DFT results

When TaWMo2S8 in P-6m2 is calculated with GFN1-xTB (tight binding), the lowest zone-center optical phonon frequency (negative if imaginary) is 12.27 cm^-1.
We ran PET-OMat-S (machine-learned potential) on HfMo2IrO8 in C2/m and found that its lowest zone-center optical phonon frequency (negative if imaginary) is 71.32 cm^-1.